Simulation summary

Task: estimate the scalar-relativistic Hartree-Fock result for a two-atom system of uncharged P and Cr in free space (lowest electronic state found, unrestricted calculation) (remark: unlike r2SCAN's).
Answer: N↑ − N↓ at 1.4 Å separation 5

Task: estimate the a collision-limit estimate on r2SCAN-D4//PBE0-D3(BJ) result for the gas-phase reaction WCl3 → WCl2 + Cl (remark: not checked against measurements; a ground state's spin is unsure).
Answer: log10 of the upper-bound first-order rate constant (s⁻¹) in the high-pressure limit at 200 °C -31.1, log10 of the upper-bound first-order rate constant (s⁻¹) in the high-pressure limit at 300 °C -22.8 and log10 of the upper-bound first-order rate constant (s⁻¹) in the high-pressure limit at 400 °C -16.9

Task: estimate the scalar-relativistic LDA result for a two-atom system of uncharged Cu and W in free space (lowest-lying state found, central collision (b = 0), energy in the centre-of-mass frame) (remark: not checked against measurements).
Answer: distance of closest approach at 300 eV 0.858 Å, distance of closest approach at 1000 eV 0.649 Å and distance of closest approach at 3000 eV 0.4753 Å

Q: What does PBEsol on HSE06 geometries give for a N vacancy defect neighboring an O-for-N substitution in β-silicon nitride (charge +1, spin 1/2, on the N site with 3 Si at a mean 1.73 Å and the N site with 3 Si at a mean 1.74 Å, about Cs symmetry, nucleus: Si with 2 N at 1.76 Å, with the most spin) (remark: this charge is never the stable one)?
A: The local spin population from Voronoi analysis is 0.226 electrons.

Task: estimate the ωB97X-D3(BJ) result for gaseous Fe(C4H6)⁻ (quartet, anion of: (butadiene)iron) (remark: a ground state's spin is unsure).
Answer: zero-point energy correction 2.279 eV

Q: What does rev-vdW-DF2 give for P2* on Ru(0001) (remark: this method missed its lab check; a pose with a barely broken bond is lower; some starts fell apart, so it may be short-lived)?
A: The formation energy referenced to gas-phase PH3 and H2 is -3.60 eV.

Task: estimate the ωB97M-V//ωB97X-D3(BJ) result for gaseous Ru(CO)3(thf)⁺ (cation of: tricarbonyl(tetrahydrofuran)ruthenium).
Answer: ground-state spin multiplicity (2S + 1) 2

Q: What does RPBE-D3//r2SCAN+rVV10 give for EtOH adsorbed on hydroxylated monoclinic HfO2(001), with 7.6 bridging OH per nm² (coverage 0.95 per nm², intact) (remark: not checked against measurements)?
A: The adsorption energy, defined as E(adsorbate/surface) − E(surface) − E(free adsorbate) is -0.95 eV.

Task: estimate the rev-vdW-DF2 result for dissociation of adsorbed MoOCl2 into MoOCl* and Cl* on Si-terminated Mo3Si(110) (remark: this method missed its lab check; the saddle is mainly another motion than the bond's breaking).
Answer: forward barrier E_a,fwd, referenced to the adsorbed reactant 0.13 eV

Q: What does BEEF-vdW on rescaled rev-vdW-DF2 geometries give for diffusion of subsurface F toward the Si-terminated CoSi2(111) surface (F coverage 10.1 nm⁻² (5 per cell), least strongly bound atom, lowest-energy site at depth 2.58–5.16 Å → lowest-energy subsurface site at depth ≤ 2.58 Å, others stay on the surface) (remark: not checked against measurements; the thin clean slab is slightly more stable with its upper planes slid)?
A: The effective barrier for the overall process, ZPE not included is 0.45 eV.

Q: What does ωB97X-D3(BJ) give for gaseous ZrCl4(NCMe)⁺ (doublet, cation of: (acetonitrile)tetrachlorozirconium)?
A: The shortest central atom–ligand distance d(Zr–Cl) is 2.278 Å, the largest Zr–Cl separation between centre and ligand is 2.469 Å, the Zr–N distance is 2.247 Å, the smallest ∠(Cl–Zr–Cl) is 63 degrees, the maximum Cl-Zr-Cl angle is 124 degrees and the smallest Cl–Zr–N bond angle is 83 degrees.

Task: estimate the LDA result for Mg/La co-doped SrTiO3 perovskite (1 Mg replacing Ti and 2 La replacing Sr per 8 f.u.) (zero-stress geometry in P1, lowest-energy atomic arrangement found, axes chosen so that a_pc ≤ b_pc ≤ c_pc) (remark: not checked against measurements; functionals disagree on how polar it is; the cell is polar, so this may be a frozen ferroelectric's response; omits the quantum motion that keeps real SrTiO3 non-polar; includes local shifts around the defects).
Answer: ionic polarisation using formal charges 5.4 μC/cm2